formula & system & theory & remark & result \\
\hline
reaction HF + Ge(OH)3(GeH3) → GeH4 + GeF(OH)3 in aqueous solution & undissociated molecules at 1 mol/L in pure water, no explicit solvent & ωB97M-V/C-PCM//B3LYP-D4 & checked against only a few measurements & ΔG at 25 °C -37.9 kJ mol⁻¹ \\
reaction HCl + GaCl2(SbH2)(H2O) → GaCl3(H2O) + SbH3 in aqueous solution & undissociated molecules at 1 mol/L in pure water, no explicit solvent & DLPNO-CCSD(T)/CBS//B3LYP-D4 plus ωB97M-V/SMD solvation & checked against only a few measurements & ΔG at 25 °C -45.5 kJ mol⁻¹ \\
reaction Si(CH3)3(OSiH3) + HF → SiF(CH3)3 + SiH3(OH) in aqueous solution & undissociated molecules at 1 mol/L in pure water, no explicit solvent & r²SCAN-D4/SMD//B3LYP-D4 & checked against only a few measurements; the continuum hydrates HF too weakly & ΔG at 25 °C -38.8 kJ mol⁻¹ \\
the aqueous reaction H3PO4 + GeH2(GeH3)2 → P(O)(OH)2(OGeH(GeH3)2) + H2 & undissociated molecules at 1 mol/L in pure water, no explicit solvent & r²SCAN-D4/SMD//B3LYP-D4 & checked against only a few measurements & ΔG at 25 °C -7.6 kJ mol⁻¹ \\
[In(OH)3(NH2)]⁻ + HCl → [InCl(OH)3]⁻ + NH3 (in water) & undissociated molecules at 1 mol/L in pure water, no explicit solvent & ωB97M-V/C-PCM//B3LYP-D4 & checked against only a few measurements & ΔG at 25 °C -147.1 kJ mol⁻¹ \\
reaction HOCl + Si(OH)(SiH3)3 → HCl + Si(OH)(SiH3)2(OSiH3) in aqueous solution & undissociated molecules at 1 mol/L in pure water, no explicit solvent & ωB97M-V/C-PCM//B3LYP-D4 & checked against only a few measurements & ΔG at 25 °C -437.5 kJ mol⁻¹ \\
the aqueous reaction CH3C(O)OOH + H16OSi10 (SMILES O[Si]12[SiH2][SiH]3[SiH2][SiH]([SiH2][SiH]([SiH2]3)[SiH2]1)[SiH2]2) → CH3COOH + H16O2Si10 (SMILES O[Si]12O[SiH2][SiH]3[SiH2][SiH]([SiH2][SiH]([SiH2]3)[SiH2]1)[SiH2]2) & undissociated molecules at 1 mol/L in pure water, no explicit solvent & LC-ωPBE-D3(BJ)/SMD//B3LYP-D4 & checked against only a few measurements & ΔG at 25 °C -492.4 kJ mol⁻¹ \\
the aqueous reaction CH3C(O)OOH + SiH2(GeH3)2 → CH3COOH + SiH2(GeH3)(OGeH3) & undissociated molecules at 1 mol/L in pure water, no explicit solvent & PBE0-D3(BJ)/SMD//B3LYP-D4 & checked against only a few measurements & ΔG at 25 °C -397.6 kJ mol⁻¹ \\
reaction HF + SiF2(CH2SiH3)2 → SiH3(CH3) + SiF3(CH2SiH3) in aqueous solution & undissociated molecules at 1 mol/L in pure water, no explicit solvent & PBE0-D3(BJ)/SMD//B3LYP-D4 & checked against only a few measurements; the continuum hydrates HF too weakly & ΔG at 25 °C -113.4 kJ mol⁻¹ \\
reaction SiH2F(SiH3) + H2O → HF + SiH2(OH)(SiH3) in aqueous solution & undissociated molecules at 1 mol/L in pure water, no explicit solvent & PBE0-D3(BJ)/SMD//B3LYP-D4 & checked against only a few measurements; the continuum hydrates HF too weakly & ΔG at 25 °C 30.2 kJ mol⁻¹ \\
aqueous reaction HF + [SiH(OH)(BH3)(SiH3)]⁻ → [SiF(OH)(BH3)(SiH3)]⁻ + H2 & undissociated molecules at 1 mol/L in pure water, no explicit solvent & PBE0-D3(BJ)/SMD//B3LYP-D4 & ωB97M-V favors borates' fluorination far too much, to judge by measurements; the continuum hydrates HF too weakly; continuum solvation is poor at so high a charge & ΔG at 25 °C -110.6 kJ mol⁻¹ \\
the aqueous reaction NH3 + Si(OH)3(OB(OH)2) → B(OH)2(NH2) + Si(OH)4 & undissociated molecules at 1 mol/L in pure water, no explicit solvent & DLPNO-CCSD(T)/CBS//B3LYP-D4 plus ωB97M-V/SMD solvation & checked against only a few measurements & ΔG at 25 °C 18.1 kJ mol⁻¹ \\
reaction H2O + GeH(GeH3)2(SiH3) → GeH4 + GeH(OH)(GeH3)(SiH3) in aqueous solution & undissociated molecules at 1 mol/L in pure water, no explicit solvent & r²SCAN-D4/SMD//B3LYP-D4 & checked against only a few measurements & ΔG at 25 °C 18.9 kJ mol⁻¹ \\
the aqueous reaction HF + Ge(GeH3)4 → GeF(GeH3)3 + GeH4 & undissociated molecules at 1 mol/L in pure water, no explicit solvent & ωB97M-V/SMD//B3LYP-D4 & checked against only a few measurements; the continuum hydrates HF too weakly & ΔG at 25 °C -11.3 kJ mol⁻¹; change in electronic energy on reaction 2.6 kJ mol⁻¹ \\
reaction H2O + Hf(OH)3(OAl(OH)2(H2O)) → Al(OH)3(H2O) + Hf(OH)4 in aqueous solution & undissociated molecules at 1 mol/L in pure water, no explicit solvent & ωB97M-V/SMD//B3LYP-D4 & checked against only a few measurements & ΔG at 25 °C 12.1 kJ mol⁻¹; change in electronic energy on reaction 45.6 kJ mol⁻¹ \\
reaction NH3 + SiF(OH)3 → HF + Si(OH)3(NH2) in aqueous solution & undissociated molecules at 1 mol/L in pure water, no explicit solvent & ωB97M-V/SMD//B3LYP-D4 & checked against only a few measurements; the continuum hydrates HF too weakly & ΔG at 25 °C 78.5 kJ mol⁻¹; change in electronic energy on reaction 76.3 kJ mol⁻¹ \\